DFT results

| crystal | space group | case | theory | remark | surface formation energy [J/m^2] |
|---|---|---|---|---|---|
| trigonal SbTe<sub>3</sub> | P-3m1 | (10-10) facet | r2SCAN+rVV10 | - | 0.34 |
| GaSnBi | I4mm | (110) surface | RPBE | - | 0.24 |
| monoclinic CuNiO<sub>2</sub> | C2/m | (100) facet | r2SCAN+U | - | 0.78 |
| monoclinic Ag<sub>2</sub>MgHfO<sub>4</sub> | C2/c | (22-1) facet | DFT-r2SCAN | - | 0.96 |
| CsAlAs4 | Pnma | (103) surface | DFT-r2SCAN | - | 0.57 |
| cubic Ti<sub>7</sub>NbN<sub>8</sub> | Fm-3m | (100) facet | DFT-r2SCAN | - | 1.49 |
| orthorhombic yttrium sulfide (Y<sub>2</sub>S<sub>3</sub>) | Fddd | (013) facet | r2SCAN+rVV10 | - | 0.69 |
| rhombohedral Ga<sub>5</sub>Al<sub>3</sub>GeO<sub>14</sub> | R3 | (21-34) facet | DFT-r2SCAN | - | 1.30 |
| tetragonal NiCu<sub>17</sub>P<sub>9</sub> | I-4m2 | (301) facet, non-spin-polarized | DFT-r2SCAN | - | 0.83 |
| tetragonal MgAs<sub>2</sub> | I4<sub>1</sub>22 | (110) facet | DFT-r2SCAN | - | 0.62 |
| monoclinic Cs<sub>12</sub>(HF)(SH)<sub>6</sub>(SeH)<sub>4</sub>Te | Pm | (11-1) facet | r2SCAN+rVV10 | - | 0.26 |
| LiPdBi | P63/mmc | (10-10) surface | r2SCAN+rVV10 | - | 0.78 |
| Tl4AlBr3Cl4 | P63 | (13-40) surface | r2SCAN+rVV10 | - | 0.18 |
| Ca6MnN5 | P63/mcm | (10-12) surface | DFT-r2SCAN | - | 0.87 |
| orthorhombic B<sub>5</sub>AsP<sub>4</sub> | C222<sub>1</sub> | (710) facet | r2SCAN+rVV10 | - | 2.34 |
| orthorhombic potassium calcium fluoride | Pnma | (100) facet | DFT-r2SCAN | - | 0.57 |
| trigonal Zr<sub>4</sub>CuAl<sub>7</sub> | P-3m1 | (10-13) facet | DFT-r2SCAN | - | 1.81 |
| triclinic RhZr<sub>24</sub>O<sub>47</sub> | P1 | (10-2) facet | DFT-PBEsol | - | 1.29 |
| NbCo5 | P4/mmm | (113) surface | DFT-r2SCAN | - | 2.47 |
| orthorhombic calcium gallate (CaGa<sub>2</sub>O<sub>4</sub>) | Pna2<sub>1</sub> | (110) facet | DFT-r2SCAN | - | 0.95 |
| rhombohedral PtTe<sub>6</sub> | R-3 | (21-31) facet | r2SCAN+rVV10 | - | 0.42 |
| cadmium gallate spinel | - | (311) facet | DFT-r2SCAN | may be polar | 1.33 |
| ErScNi | Pm | (001) surface, no spin | DFT-r2SCAN | - | 1.23 |
| orthorhombic Ta<sub>7</sub>WSi<sub>16</sub> | F222 | (113) facet | DFT-r2SCAN | - | 2.24 |
| HfTa3Si2 | Cmmm | (113) surface | DFT-r2SCAN | - | 2.56 |
| hexagonal Sc<sub>4</sub>Mo<sub>12</sub>N<sub>21</sub> | P-62m | (0001) facet | DFT-r2SCAN | - | 2.02 |
| monoclinic CsGa<sub>3</sub>Th<sub>3</sub>Te<sub>3</sub> | C2/m | (001) facet | r2SCAN+rVV10 | - | 0.30 |
| rhombohedral Ti<sub>6</sub>Ru<sub>6</sub>OsAl | R-3 | (3-1-21) facet | DFT-r2SCAN | - | 3.07 |
| triclinic Mg<sub>15</sub>AlSi<sub>15</sub>BAs<sub>24</sub>P<sub>8</sub> | P1 | (-122) facet | DFT-r2SCAN | - | 0.75 |
| orthorhombic Ni<sub>5</sub>Be<sub>6</sub> | Immm | (101) facet, non-spin-polarized | DFT-r2SCAN | - | 2.42 |
| orthorhombic RbKMgSnS<sub>4</sub> | I222 | (110) facet | DFT-r2SCAN | may be polar | 1.04 |
| Rb2PtTe2 | Immm | (210) surface | r2SCAN+rVV10 | - | 0.49 |